We ran DFT-r2SCAN on Y2CS (space group No. 194) and found that its net magnetization is 0.00 μB per atom. When BaCuGa intermetallic (space group No. 198) is calculated with DFT-r2SCAN, the net magnetization is 0.00 μB per atom. We ran DFT-r2SCAN on ZrFe2Si2 (zirconium iron silicide) (space group No. 139) and found that its net magnetization is 0.00 μB per atom. We ran DFT-r2SCAN on CsK(ClO4)2 (space group No. 166) and found that its net magnetization is 0.00 μB per atom. When D019 Ti3Ga is calculated with DFT-r2SCAN, the net magnetization is 0.00 μB per atom. When As2Se5 (space group No. 43) is calculated with DFT-r2SCAN, the net magnetization is 0.00 μB per atom. We ran DFT-HSE06 on ZnCo16Ge7O32 (space group No. 8) and found that its net magnetization is 0.89 μB per atom. We ran r²SCAN+rVV10 on YInO3 (space group Pnma) and found that its net magnetization is 0.00 μB per atom. When rhombohedral Ba2BiTaO6 is calculated with r²SCAN+rVV10, the net magnetization is 0.00 μB per atom. When Co9Si4B2 (space group No. 121) is calculated with DFT-r2SCAN, the net magnetization is 0.42 μB per atom. We ran HSE06+D3 on ZnGaAsS (space group No. 160) and found that its net magnetization is 0.00 μB per atom. We ran DFT-r2SCAN on NaTh4Se5 (sodium thorium selenide) (space group No. 139) and found that its net magnetization is 0.00 μB per atom. When Sr3WN4 (space group C2/c) is calculated with r²SCAN+rVV10, the net magnetization is 0.00 μB per atom. We ran DFT-r2SCAN on InSn2Te3 (indium tin telluride) (space group No. 164) and found that its net magnetization is 0.00 μB per atom. When AgAsF6 (space group No. 148) is calculated with r²SCAN+rVV10, the net magnetization is 0.00 μB per atom. When chalcopyrite ZnSiAs2 is calculated with HSE06+D3, the net magnetization is 0.00 μB per atom. When Er2SbCl2 (space group No. 164) is calculated with r²SCAN+D4 (remark: 4f moments left out), the net magnetization is 0.00 μB per atom. We ran r²SCAN+rVV10 on CuGaSeS (space group No. 24) and found that its net magnetization is 0.00 μB per atom. We ran rev-vdW-DF2 on NbSe5 (space group C2/m) and found that its net magnetization is 0.00 μB per atom. We ran DFT-r2SCAN on BaMg7Zn56O64 (barium magnesium zinc oxide) (space group No. 8) and found that its net magnetization is 0.00 μB per atom. We ran DFT-r2SCAN on ZrTiSi2 (space group Pmn21) and found that its net magnetization is 0.00 μB per atom. When Ba2CuO2Br (space group No. 166) is calculated with r²SCAN+rVV10, the net magnetization is 0.00 μB per atom. When ScRh4Si2 (space group Pnma) is calculated with DFT-r2SCAN, the net magnetization is 0.00 μB per atom. When Hf4CN2 (space group No. 15) is calculated with DFT-r2SCAN, the net magnetization is 0.00 μB per atom.